Computed values

We ran MVS on Au3Ge (P6_3/mmc, No. 194) and found that its calculated energy gap is 0.00 eV.

When C4H10 (P21/c) (-1.2% biaxial strain in the (001) plane) is calculated with SCAN0, the calculated energy gap is 9.51 eV.

We ran LAK on TaNbAsP (Cm) and found that its calculated energy gap is 0.00 eV.

We ran GGA-PBEsol on Nb3MoN4 (P-6m2, No. 187) and found that its calculated energy gap is 0.00 eV.